crystal  system  method  remark  result
amorphous 4:1:1 indium-gallium-zinc oxide  O vacancy holding one H (charge 0; as H on metal; the missing O was bonded to 3 In; nearest metals In at 1.9 Å, In at 2.3 Å, In at 2.8 Å, In at 3.1 Å and Ga at 3.1 Å)  LAK on r²SCAN geometries  not checked against measurements; a learned potential made the glass; the structure isn't a minimum in HSE06; this form is never the stable one in HSE06  standard deviation of the complete electron paramagnetic resonance line shape from hyperfine coupling to indium, gallium and hydrogen nuclei 209.6 mT; RMS field spread σB of the whole In, Ga and H EPR hyperfine pattern about its center of gravity (largest single-nucleus contribution excluded) 45.3 mT; fractional spin participation ratio in a supercell of approximately 170 atoms 0.046
amorphous In-Ga-Zn oxide (In:Ga:Zn = 5:1:6)  O vacancy (charge +1; the missing O was bonded to 2 In and 2 Zn; nearest metals Zn at 2.1 Å, In at 2.1 Å, Zn at 2.2 Å, In at 2.3 Å and Ga at 3.7 Å)  HSE06 on r²SCAN geometries  not checked against measurements; a learned potential made the glass; the structure isn't a minimum in HSE06; it may ionize in a larger cell; this form is never the stable one in HSE06  standard deviation of the complete electron paramagnetic resonance line shape from hyperfine coupling to indium, gallium and hydrogen nuclei 288.7 mT; RMS field spread σB of the whole In, Ga and H EPR hyperfine pattern about its center of gravity (largest single-nucleus contribution excluded) 37.9 mT; fractional spin participation ratio in a supercell of approximately 160 atoms 0.049